- (11-20) ZnHgO2 surface (No. 166), 6.4-Å-thick slab: LDA ionization potential 6.09 eV
- SnHfS4, P_S defect (next to 1 Hf and 2 Sn) in a sheet, dopant: P, 12.5%: TASK (remark: doubtful) ionization potential 6.70 eV
- Pt4S3Se5, ultrathin sheet: BEEF-vdW (remark: doubtful) ionization potential 5.87 eV
- (100) AlCu2BSe4 surface (No. 82), 10.8-Å-thick slab: r²SCAN ionization potential 5.66 eV
- Al2Se5 (No. 12), ultrathin sheet, thickness 1 layer: TASK ionization potential 5.65 eV
- (101) Sn3AlCa4 surface (No. 140), 10.6-Å-thick slab: LDA ionization potential 3.51 eV
- MnTe2S6 (No. 12), ultrathin sheet, thickness 1 layer: HSEsol ionization potential 5.92 eV
- (001) HgK2Cl4 surface (No. 12), 13.8-Å-thick slab: HSEsol ionization potential 6.83 eV
- Pt2Se3Te (No. 11), ultrathin sheet, thickness 1 layer: r2SCAN+D3(BJ) ionization potential 5.45 eV
- SnGe2 (C2/m), (001) surface, 8.2 Å film, hydrogen-capped: r²SCAN ionization potential 4.39 eV
- (11-20) ZnHgCdTe3 surface (No. 156), 9.0-Å-thick slab: WC ionization potential 5.16 eV
- manganese disulfide, ultrathin sheet: HISS ionization potential 6.26 eV
- (11-20) RhNbBaO6 surface (No. 149), 5.3-Å-thick slab: r²SCAN ionization potential 6.02 eV
- (110) Sc2Sr2O5 surface (No. 12), 7.7-Å-thick slab: HSE06 ionization potential 4.77 eV
- (110) AlTlFr2F6 surface (No. 225), 9.6-Å-thick slab: HISS ionization potential 7.75 eV
- (001) GeSi5 surface (No. 13), H-terminated 16.4 Å slab: PBEsol (remark: doubtful: the cell's symmetry or starting geometry may have kept it from a lower structure) ionization potential 4.76 eV
- (100) Sn2BaRb2Se4 surface (No. 12), 8.1-Å-thick slab: TASK ionization potential 4.91 eV
- MnPbBr4 (No. 10), ultrathin sheet, 2-layer: HLE16 ionization potential 8.52 eV
- (10-10) Cd3S2Se surface (No. 186), 3.6-Å-thick slab: HSE06 ionization potential 6.18 eV
- AlGaSe3, Al_Ga^× defect in a sheet, 30 atoms per supercell: HSE06 (remark: doubtful) ionization potential 7.02 eV
- (11-20) Au2ScYGe2 surface (No. 156), 8.7-Å-thick slab: r²SCAN ionization potential 4.00 eV
- Sb4S2SeTe3 (No. 8), ultrathin sheet, 2-layer: mTASK (remark: doubtful) ionization potential 5.99 eV
- (100) Ga2Sc5N7 surface (No. 12), 9.8-Å-thick slab: HSE06 ionization potential 5.47 eV
- ScIn4N5 (Cm), (010) surface, 5.3 Å film: HISS ionization potential 5.58 eV